Calculated properties

HSE06-D3(BJ)//r²SCAN+rVV10 run on α-cristobalite SiO2(101) with 4.9 single silanols per nm², reaction O-H* + SnMe(NMe2)3 → O-SnMe(NMe2)2* + HNMe2 (first ligand exchange), 1.63 nm² cell finished: slab LUMO energy relative to vacuum after the reaction step (any gaseous product removed) = -0.95 eV
HSE06-D3(BJ)//r²SCAN+rVV10 run on H-covered Si(111) with one adatom bound to each topmost Si, etch step (*Si)GeH2(OH) + H(g) → *Si• + GeH3(OH)(g) (H• breaking the last Ge-Si back bond, from the Ge side), lateral cell size: 1.15 nm² (remark: its k-points omit Γ, so the gap may be too wide) finished: lowest unoccupied energy level of the slab relative to vacuum after the reaction step and removal of any gaseous product = -3.79 eV
r²SCAN+rVV10 run on β-Si3N4(0001) with 6.0 × 10¹⁴ F/cm² and 6.0 × 10¹⁴ NH/cm², etch step (*N)SiF3 + H(g) → *N• + SiHF3(g) (H• breaking the last Si-N back bond, from the Si side; once the site has reacted with 2 HF), lateral cell size: 1.50 nm² (remark: one edge is a state of the slab's back) finished: lowest unoccupied energy level of the slab relative to vacuum after the reaction step and removal of any gaseous product = -5.05 eV